Calculated properties

- (100)-oriented MgSeO3 surface (Pnma, orthorhombic), 5.9 Å film: MACE-MPA-0 (machine-learned potential) surface energy 0.5 J/m^2
- (110)-oriented Ta3Mo2 surface (I4/mmm, tetragonal), 4.5 Å film: r²SCAN surface energy 2.8 J/m^2
- (010)-oriented Rh2CuAl8 surface (C2/m, monoclinic), 13.6 Å film: OFR2 (remark: doubtful: it includes the strain energy of another functional's geometry) surface energy 1.1 J/m^2
- RhAsS (P213), (001) surface, 14.4 Å film: sX-LDA (remark: doubtful: it includes the strain energy of another functional's geometry) surface energy 1.4 J/m^2
- (100)-oriented PrAu2Si2 surface (I4/mmm, tetragonal), 4.2 Å film: GGA-PBEsol surface energy 1.3 J/m^2
- (110)-oriented LiTlSe2 surface (I-42d, tetragonal), 8.4 Å film: WC (remark: doubtful: it includes the strain energy of another functional's geometry) surface energy 0.3 J/m^2
- (110)-oriented ordered Ta0.5Nb0.5W surface (Fm-3m, cubic), 4.5 Å film: r2SCAN+SOC surface energy 3.0 J/m^2
- (100)-oriented Fe2Al surface (I4/mmm, tetragonal), 7.2 Å film: PET-OMat-S (machine-learned potential) surface energy 2.3 J/m^2
- (101)-oriented Mg3PtAu2 surface (P4/mmm, tetragonal), 9.1 Å film: rev-vdW-DF2 (remark: doubtful: it includes the strain energy of another functional's geometry) surface energy 1.4 J/m^2
- PtIn5 (I4/mcm), (100) surface, 10.5 Å film: rev-vdW-DF2 (remark: doubtful: it includes the strain energy of another functional's geometry) surface energy 0.6 J/m^2
- (101)-oriented CoNi5 surface (P4/mmm, tetragonal), 9.5 Å film: GGA-PBEsol surface energy 2.7 J/m^2
- IrB2 (Pmmn), (100) surface, 7.8 Å film: HSE (remark: doubtful: it includes the strain energy of another functional's geometry) surface energy 2.0 J/m^2
- (110)-oriented Sc3Pd2Zn surface (P4/mmm, tetragonal), 9.3 Å film: DFT-LDA (remark: doubtful: it includes the strain energy of another functional's geometry) surface energy 1.6 J/m^2
- (100)-oriented Zr2Ni2Sn surface (P42/mnm, tetragonal), 3.5 Å film: vdW-DF (remark: doubtful: it includes the strain energy of another functional's geometry) surface energy 1.8 J/m^2
- (001)-oriented Sc2NO surface (C2/c, monoclinic), 11.1 Å film: r2SCAN+rVV10 surface energy 1.6 J/m^2
- (101)-oriented U2N2Te surface (I4/mmm, tetragonal), 3.7 Å film: r²SCAN (remark: doubtful: it includes the strain energy of another functional's geometry) surface energy 1.1 J/m^2